First-principles data

Crystal & Symmetry & Theory & AFQMC cohesive energy density [eV/Å³] \\
\hline
Y2(CN2)3 & C2/m & derived from r²SCAN and from AFQMC on cohesion (with the RPA's size correction) & 0.499 \\
hexagonal LiBC & P63/mmc & derived from r²SCAN and from AFQMC on cohesion (with the RPA's size correction) & 0.724 \\
rocksaline MoMgN2 & - & derived from r²SCAN and from AFQMC on cohesion (with the RPA's size correction) & 0.573 \\